Calculated properties

crystal & space group & case & functional & remark & result \\
\hline
WAlO4 & C2/m & +2.4% biaxial strain in the (001) plane, other dimensions held & hybrid DFT (HSE06) & - & average nearest-neighbor distance 1.929 Å; smallest first-neighbour distance of aluminum 1.924 Å; maximum distance from Al to its first-shell neighbors 1.962 Å \\
rhombohedral PAt$_{3}$ & No. 148 & - & rev-vdW-DF2 & doubtful: the cell may not be fully relaxed & average nearest-neighbor distance 2.769 Å; smallest first-neighbour distance of phosphorus 2.769 Å; maximum distance from P to its first-shell neighbors 3.067 Å \\
orthorhombic TiTaIrNi$_{5}$ & No. 25 & -1.5% (010) biaxial strain, out-of-plane dimension fixed & DFT (r2SCAN) & - & average nearest-neighbor distance 2.510 Å; smallest first-neighbour distance of iridium 2.532 Å; maximum distance from Ir to its first-shell neighbors 2.629 Å \\
La2GeBr2 & P-3m1 & +3.38% shear strain between [1-100] and [11-20] & HSE06+D3 & - & average nearest-neighbor distance 3.057 Å; smallest first-neighbour distance of bromine 3.081 Å; maximum distance from Br to its first-shell neighbors 3.100 Å \\
tetragonal Ta$_{3}$Sb$_{4}$ & No. 139 & in the unit cell of Zr$_{3}$Sb$_{4}$ & DFT (r2SCAN) & - & average nearest-neighbor distance 2.984 Å; mean radius of the first coordination shell around the tantalum site 3.229 Å \\
monoclinic SnMn$_{2}$SeS$_{2}$ & No. 12 & in the unit cell of SnPt$_{2}$SeS$_{2}$ & DFT-PBEsol & - & average nearest-neighbor distance 2.432 Å; mean bond length between the Mn site and its 4 nearest neighbours 2.393 Å \\
rhombohedral In$_{5}$AsAlP$_{7}$ & No. 160 & -3% (0001) biaxial strain, out-of-plane dimension fixed & DFT (r2SCAN) & - & average nearest-neighbor distance 2.440 Å; smallest first-neighbour distance of arsenic 2.310 Å; maximum distance from As to its first-shell neighbors 2.356 Å \\
VF3 & Pm-3m & spins up-up-down-down & DFT-PBEsol & - & average nearest-neighbor distance 1.918 Å \\
monoclinic PdC$_{2}$O$_{4}$ & No. 14 & in the unit cell of NiC$_{2}$O$_{4}$ & DFT-PBEsol & - & average nearest-neighbor distance 1.376 Å; mean bond length between the Pd site and its 6 nearest neighbours 2.136 Å \\
rhombohedral Mg$_{4}$PdZn$_{2}$ & No. 166 & in the unit cell of Mg$_{4}$PdAu$_{2}$ & DFT (r2SCAN) & - & average nearest-neighbor distance 2.738 Å; mean bond length between the Zn site and its 11 nearest neighbours 2.872 Å \\
orthorhombic In$_{3}$GaAs$_{2}$Sb$_{2}$ & No. 38 & +2% (010) biaxial strain, out-of-plane dimension fixed & DFT (r2SCAN) & - & average nearest-neighbor distance 2.668 Å; smallest first-neighbour distance of indium 2.673 Å; maximum distance from In to its first-shell neighbors 2.840 Å \\
BaScO6I & P312 & on the lattice of BaGdO6I & DFT-PBEsol & - & average nearest-neighbor distance 2.047 Å; mean bond length between the Sc site and its 6 nearest neighbours 2.187 Å \\
monoclinic Y$_{6}$O$_{3}$N$_{2}$ & No. 12 & in the unit cell of Sc$_{6}$O$_{3}$N$_{2}$ & DFT (r2SCAN) & - & average nearest-neighbor distance 2.227 Å; mean bond length between the Y site and its 5 nearest neighbours 2.239 Å \\
orthorhombic Nb$_{4}$Mo$_{3}$Ru & No. 47 & +2% (001) biaxial strain, out-of-plane dimension fixed & DFT (r2SCAN) & - & average nearest-neighbor distance 2.785 Å; smallest first-neighbour distance of niobium 2.767 Å; maximum distance from Nb to its first-shell neighbors 2.830 Å \\
Ti$_{4}$AlN$_{3}$ MAX phase & - & +2.4% (0001) biaxial strain, out-of-plane dimension fixed & DFT-PBEsol & - & average nearest-neighbor distance 2.195 Å; smallest first-neighbour distance of nitrogen 2.075 Å; maximum distance from N to its first-shell neighbors 2.147 Å \\
CdCN2 & R-3m & +1.2% shear strain between [11-20] and [0001] & hybrid DFT (HSE06) & - & average nearest-neighbor distance 1.515 Å; smallest first-neighbour distance of nitrogen 1.226 Å; maximum distance from N to its first-shell neighbors 1.226 Å \\